| Formula | Functional | ΔE<sub>ZPE</sub> upon adsorption [eV] | net charge of the adsorbed species by Bader analysis [e] | Adsorption-induced work function change at a coverage of one adsorbate per 1.2 nm² [eV] | Upper end of the adsorbate's harmonic vibrational spectrum [1/cm] |
|---|---|---|---|---|---|
| MoO<sub>2</sub>Br<sub>2</sub>/Mo(111) | rev-vdW-DF2 | 0 | -2.05 | 0.23 | 633 |